Computed values

Crystal, Symmetry, Functional, Result
GeO2, Pna21, r2SCAN + SOC, valence spin splitting 0.00 meV; conduction spin splitting 0.00 meV
Rb₂BaZn₂S₄, "C2/m, #12", r2SCAN + SOC, valence spin splitting 0.00 meV; valence spin splitting coefficient α 0.00 eV Å; conduction spin splitting 0.00 meV; conduction spin splitting coefficient α 0.00 eV Å
CCl₄ phase III, -, r2SCAN + SOC, valence spin splitting 0.00 meV; valence spin splitting coefficient α 0.00 eV Å; conduction spin splitting 0.00 meV; conduction spin splitting coefficient α 0.00 eV Å
RhAsCl₂, "P3m1, #156", r2SCAN + SOC, valence spin splitting 51 meV; conduction spin splitting 23 meV
LaMoO4Cl, P21/c, r2SCAN + SOC, valence spin splitting 0.00 meV; valence spin splitting coefficient α 0.00 eV Å; conduction spin splitting 0.00 meV; conduction spin splitting coefficient α 0.00 eV Å
K5SnSb3, P21/c, r2SCAN + SOC, valence spin splitting 0.00 meV; valence spin splitting coefficient α 0.00 eV Å; conduction spin splitting 0.00 meV; conduction spin splitting coefficient α 0.00 eV Å
Li4SiSe4, Cmcm, r2SCAN + SOC, valence spin splitting 0.00 meV; valence spin splitting coefficient α 0.00 eV Å; conduction spin splitting 0.00 meV; conduction spin splitting coefficient α 0.00 eV Å
KMgIrH₆, "P312, #149", r2SCAN + SOC, valence spin splitting 130 meV; conduction spin splitting 84 meV
KLaSiSe₄, "P2₁, #4", r2SCAN + SOC, valence spin splitting 9 meV; valence spin splitting coefficient α 0.12 eV Å; conduction spin splitting 3 meV
NaP3O8, C2/m, r2SCAN + SOC, valence spin splitting 0.00 meV; valence spin splitting coefficient α 0.00 eV Å; conduction spin splitting 0.00 meV; conduction spin splitting coefficient α 0.00 eV Å
K₂NaMgBr₅, "Cmc2₁, #36", r2SCAN + SOC, valence spin splitting 23 meV; valence spin splitting coefficient α 0.24 eV Å; conduction spin splitting 0.00 meV
ordered Rb₀.₅K₁.₅MgSn, "Pm, #6", r2SCAN + SOC, valence spin splitting 0.00 meV; conduction spin splitting 1 meV
Cs₂N₂Te, "R3̄m, #166", r2SCAN + SOC, valence spin splitting 0.00 meV; valence spin splitting coefficient α 0.00 eV Å; conduction spin splitting 0.00 meV; conduction spin splitting coefficient α 0.00 eV Å
K₂NaOCl, "Amm2, #38", r2SCAN + SOC, valence spin splitting 0.00 meV; conduction spin splitting 0.00 meV
LiAtO₃, "P6₃, #173", r2SCAN + SOC, valence spin splitting 56 meV; valence spin splitting coefficient α 0.22 eV Å; conduction spin splitting 160 meV; conduction spin splitting coefficient α 1.2 eV Å
Fr₂KI₃, "P3̄m1, #164", r2SCAN + SOC, valence spin splitting 0.00 meV; valence spin splitting coefficient α 0.00 eV Å; conduction spin splitting 0.00 meV; conduction spin splitting coefficient α 0.00 eV Å
C₁₃H₁₄O₃S, "P1̄, #2", r2SCAN + SOC, valence spin splitting 0.00 meV; valence spin splitting coefficient α 0.00 eV Å; conduction spin splitting 0.00 meV; conduction spin splitting coefficient α 0.00 eV Å
Cs2SrHgF6, Fm-3m, r2SCAN + SOC, valence spin splitting 0.00 meV; valence spin splitting coefficient α 0.00 eV Å; conduction spin splitting 0.00 meV; conduction spin splitting coefficient α 0.00 eV Å
Cs2NaLi3As2, Pm, r2SCAN + SOC, valence spin splitting 0.00 meV; valence spin splitting coefficient α 0.11 eV Å; conduction spin splitting 0.00 meV
(H3O)Na3(UO2)2(SeO3)4·H2O, P-1, r2SCAN + SOC, valence spin splitting 0.00 meV; valence spin splitting coefficient α 0.00 eV Å; conduction spin splitting 0.00 meV; conduction spin splitting coefficient α 0.00 eV Å
Ca₈AsP₃Br₄, "R3̄m, #166", r2SCAN + SOC, valence spin splitting 0.00 meV; valence spin splitting coefficient α 0.00 eV Å; conduction spin splitting 0.00 meV; conduction spin splitting coefficient α 0.00 eV Å
ordered Zr₀.₇₅Ti₀.₂₅Se₂, "R3̄m, #166", r2SCAN + SOC, valence spin splitting 0.00 meV; valence spin splitting coefficient α 0.00 eV Å; conduction spin splitting 0.00 meV; conduction spin splitting coefficient α 0.00 eV Å
RbK₂Tl₂Cl₅, "Immm, #71", r2SCAN + SOC, valence spin splitting 0.00 meV; valence spin splitting coefficient α 0.00 eV Å; conduction spin splitting 0.00 meV; conduction spin splitting coefficient α 0.00 eV Å
Cs₂(HF)(HF₂)Cl, "Fmm2, #42", r2SCAN + SOC, valence spin splitting 10 meV; valence spin splitting coefficient α 0.08 eV Å; conduction spin splitting 0.00 meV
Cs₂Ag₂SnTe₄, "Fmm2, #42", r2SCAN + SOC, valence spin splitting 0.00 meV; valence spin splitting coefficient α 0.11 eV Å; conduction spin splitting 8 meV; conduction spin splitting coefficient α 0.19 eV Å
NaMgInCl₆, "P3̄1c, #163", r2SCAN + SOC, valence spin splitting 0.00 meV; valence spin splitting coefficient α 0.00 eV Å; conduction spin splitting 0.00 meV; conduction spin splitting coefficient α 0.00 eV Å
RbAg₂NbBr₈, "P1̄, #2", r2SCAN + SOC, valence spin splitting 0.00 meV; valence spin splitting coefficient α 0.00 eV Å; conduction spin splitting 0.00 meV; conduction spin splitting coefficient α 0.00 eV Å
Cs2ThBr4Cl2, C2/m, r2SCAN + SOC, valence spin splitting 0.00 meV; valence spin splitting coefficient α 0.00 eV Å; conduction spin splitting 0.00 meV; conduction spin splitting coefficient α 0.00 eV Å
K₂HfTiO₅, "Cmc2₁, #36", r2SCAN + SOC, valence spin splitting 1 meV; conduction spin splitting 5 meV
HfS₂Cl₂, "C2/m, #12", r2SCAN + SOC, valence spin splitting 0.00 meV; valence spin splitting coefficient α 0.00 eV Å; conduction spin splitting 0.00 meV; conduction spin splitting coefficient α 0.00 eV Å
Zn₂SiS₄, "I4̄2m, #121", r2SCAN + SOC, valence spin splitting 0.00 meV; conduction spin splitting 0.00 meV
yellow-phase RbSnI₃, -, r2SCAN + SOC, valence spin splitting 0.00 meV; valence spin splitting coefficient α 0.00 eV Å; conduction spin splitting 0.00 meV; conduction spin splitting coefficient α 0.00 eV Å